Calculated properties

r2SCAN meta-GGA run on Ga₃AlAs₃N (Pmm2) (remark: without LO-TO splitting) finished: top zone-centre optical mode = 514 cm^-1
DFT (PBEsol) run on CaAg3Ga (I4mm) (remark: without LO-TO splitting) finished: top zone-centre optical mode = 213 cm^-1
DFT (PBEsol) run on VPd2Au (P4/mmm) (remark: without LO-TO splitting) finished: top zone-centre optical mode = 277 cm^-1
PET-MAD-S 1.6 (machine-learned potential) run on WZnAl₂ (I4̄m2), at 10 GPa (remark: without LO-TO splitting) finished: top zone-centre optical mode = 390 cm^-1
DFT-LDA run on BaIrAsO₆ (P312) (remark: without LO-TO splitting) finished: top zone-centre optical mode = 719 cm^-1
r2SCAN meta-GGA run on MoNi (P4/nmm) (remark: without LO-TO splitting) finished: top zone-centre optical mode = 234 cm^-1
MACE-MPA-0 (machine-learned potential) run on SrInAgSe3 (Cmcm), on the lattice of SrYAgSe3 (remark: without LO-TO splitting) finished: top zone-centre optical mode = 164 cm^-1
HSE06 hybrid DFT run on AgCu2Br4 (I-4) (remark: without LO-TO splitting) finished: top zone-centre optical mode = 177 cm^-1